Computed values

TiHfSc₁₄ (Amm2, orthorhombic), neutral V_Sc (site 7 of 7), cell size N_atoms = 32 by HSE => DOS near E_F (about ±0.4 eV) 1.183 states/eV per atom
CdHgZn2S4 (P-42m), Al substituting for Zn, 1 in 8 by TASK => calculated widest gap in the density of states around E_F 2.107 eV, calculated HOMO-LUMO gap 0.000 eV
Ga₆AuY (P4/mmm, tetragonal) by AM05 => DOS near E_F (about ±0.4 eV) 0.255 states/eV per atom
Al₃Au₂RhHf₃ (P6̄2m, hexagonal), (101̄0) surface plane, 5.8-Å-thick slab by MS-B86bl (remark: doubtful: it includes the strain energy of another functional's geometry) => surface energy σ 2.07 J/m2